Compound, Symmetry, Case, Theory, Result
monoclinic Si3C2, Cm, -, GGA-PBE, lattice parameter a 18.14 Å; b lattice parameter 2.918 Å; c 4.689 Å; calculated density 2.995 g cm⁻³; nearest-neighbor distance averaged over all atoms 1.858 Å; interaxial angle β in the conventional cell 104.7 deg
monoclinic Ti3TaNi2Al6 (100), P2/m, film 6.7 angstroms in thickness, GGA-PBE, calculated E_g 0.00 eV